First-principles data

monoclinic HfCrO5 (space group C2), P = 8 GPa; PBEsol (remark: doubtful); theoretical energy gap 0.79 eV
Ge2STe (space group Cm); HSE06@PBE; theoretical energy gap 0.80 eV
monoclinic Fe4CoNi (space group Pm); PBE; theoretical energy gap 0.00 eV
trigonal In2Ga2Se3Te (space group P3m1), -2.4% (0001) biaxial strain; PBE0@PBE; theoretical energy gap 2.11 eV
SrSc2HfO6 (space group P4/mmm); GW (G₀W₀@PBE); theoretical energy gap 2.57 eV
LaLuSi2O7 (space group C2); PBE0@PBE; theoretical energy gap 7.45 eV
rhombohedral RbLaF4 (space group R-3m), -0.8% (0001) biaxial strain; r²SCAN; theoretical energy gap 7.40 eV
rock-salt BaSe; HSE06@PBE; theoretical energy gap 2.69 eV [experiment: band gap 3.42 eV (NaCl type, single crystal, 2 K, indirect, X conduction band to Γ valence band)]
tetragonal Sr2BiNbO6 (space group I4/m); HSE06@PBE; theoretical energy gap 3.46 eV
Mn3FeNi12 (space group P4/mmm), +1.5% biaxial strain in the (001) plane; RPBE; theoretical energy gap 0.00 eV
orthorhombic K2AgVTe4 (space group Fddd); AM05; theoretical energy gap 0.59 eV
WReSSe3, ultrathin sheet, under an in-plane biaxial strain of +1.5%; PBEsol; theoretical energy gap 0.00 eV
SnHfSiO6 (space group P2), -1.5% uniaxial strain along [010]; HSE06@PBE; theoretical energy gap 5.38 eV
rhombohedral LiNbS3 (space group R3c), +1.5% (0001) biaxial strain; PBEsol; theoretical energy gap 0.83 eV
Tl3BiF6 (space group Fm-3m); LDA; theoretical energy gap 1.66 eV
rhombohedral ordered ZnSe0.5Te0.5 (space group R3m), +1% (0001) biaxial strain; PBEsol; theoretical energy gap 0.51 eV [experiment: unstrained ZnSe0.5Te0.5 (alloy, F-43m): band gap 2.3 eV]